Computed values

barium yttrium copper sulfide (BaYCuS3) [Cmcm, #63], (130) slab by r²SCAN+rVV10 -> surface energy per unit area 0.65 J/m^2
La5B2O2N4 [C2/m, #12] by r²SCAN -> compression modulus 136 GPa
ordered Cd0.8Zn0.2Te [R3m, #160] by Boltzmann transport at a constant relaxation time (r²SCAN's bands fitted to HSE06's, with spin-orbit coupling) -> n-type PF_best/PF_worst at 600 K and the optimal doping for the best axis 1.5, p-type power factor anisotropy at 600 K (best-axis peak over worst-axis value at the same doping) 1.5, N_v*K* at 600 K for a hole density of 10²¹ cm⁻³ 1.2
ordered AgIn0.5Ga0.5O2 [P2/m, #10], temperature: 300 by HSE06 -> κ_ph at 300 K along the most thermally conductive direction, from the BTE at the HSE06 level 21.62 W/m·K, average lattice thermal conductivity without isotope scattering at 300 K from the Boltzmann transport equation using HSE06 13.95 W/m·K, Γ_4ph/Γ_total of heat-carrying modes (300 K, BTE, HSE06) 16.1 %, Λ at κ_cum/κ_L = 0.5 (HSE06 phonon BTE, 300 K) 91.7 nm, lattice thermal conductivity κ_a at 300 K (Boltzmann transport, HSE06 hybrid functional) 10.87 W/m·K, κ_ph,b (300 K, HSE06 BTE) 9.17 W/m·K
K2NaTiOF5 [I4mm, #107] by r²SCAN -> mass per unit volume 3.01 g/cm³, energy relative to competing phases -4 meV/atom, cohesive energy of the solid 4.78 eV per atom
SrCoF5 [P21/c] by r²SCAN -> r2SCAN BTE mean free path Λ_50 at 50% thermal conductivity accumulation at 300 K 5.5 nm, four-phonon contribution to the total scattering rate of heat-carrying phonons at 300 K (BTE, r2SCAN) 17.0 %
barium niobium oxide (Ba2NbO4) [I4/mmm, #139] by r²SCAN -> maximum on-site magnetic moment 0.25 μB, saturation magnetic polarisation J_s 0.00 T, magnitude of the spin polarization at the Fermi level 0.00 %, energy change from FM to the most stable non-FM ordering -10 meV per magnetic atom
hafnium niobium carbide (HfNb5C4) [C2/m, #12] by anisotropic Eliashberg theory in r²SCAN -> T_c (anisotropic Eliashberg, r2SCAN) 0.3 K